{"compound": "α-Al2O3", "space_group": "R-3c", "system": "C on O's site next to C on O's site, charge +2", "method": "DFT-r2SCAN", "net atomic charge from Bader analysis for one Al atom 2.9 Å from the center of the defect [e]": 2.49, "net atomic charge from Bader analysis for one O atom 3.0 Å from the center of the defect [e]": -1.68, "net atomic charge from Bader analysis for one O atom 3.2 Å from the center of the defect [e]": -1.67, "net atomic charge from Bader analysis for one O atom 3.4 Å from the center of the defect [e]": -1.67, "net atomic charge from Bader analysis for one Al atom 3.5 Å from the center of the defect [e]": 2.50, "net atomic charge from Bader analysis for one O atom 3.8 Å from the center of the defect [e]": -1.67}